DFT results

We ran r²SCAN+D3(BJ) on Mo3WTe2S2Se4 (Pm) (2 + 2 superlattice) and found that its formation energy is -0.64 eV/atom.

We ran PET-OMat-S (machine-learned potential) on SrCaMgH6 (P3m1) (1 + 1 superlattice) and found that its bulk modulus is 48 GPa.

When a two-dimensional structure of Ni<sub>3</sub>GaTe<sub>2</sub> (two layers, turned 180°, Te over Ni) is calculated with HISS, the theoretical band gap is 0.00 eV.

When IrSnSe (P2<sub>1</sub>/c, no. 14) is calculated with r2SCAN meta-GGA, the volume is 20.4 Å³/atom.

We ran PET-OMat-S (machine-learned potential) on Ba<sub>3</sub>PtAu<sub>8</sub> (R-3m, no. 166) and found that its shear modulus (Hill average) is 10.29 GPa, its Young's modulus (Hill average) is 29.50 GPa, its elastic constant C11 is 78.66 GPa, its elastic constant C12 is 67.87 GPa, its elastic constant C13 is 66.18 GPa and its elastic constant C33 is 108.3 GPa.

When TaNbRu<sub>2</sub>Co<sub>2</sub>Al<sub>2</sub> (P-4m2, no. 115) (1 + 1 superlattice) is calculated with MACE-MPA-0 (machine-learned potential), the shear modulus (Hill average) is 82.94 GPa, the Young's modulus (Hill average) is 222.5 GPa, the Poisson's ratio (Hill average) is 0.341, the longitudinal speed of sound in a polycrystal is 5.996 km/s, the transverse speed of sound in a polycrystal is 2.943 km/s and the elastic Debye temperature is 407.9 K.

When Cr2Co2AlGa (Aem2) (2 + 2 superlattice) is calculated with DFT (PBEsol), the theoretical band gap is 0.00 eV.

When γ′-Cu<sub>3</sub>Al is calculated with WC, the density of states within about 0.4 eV of the Fermi level is 0.308 states/eV per atom.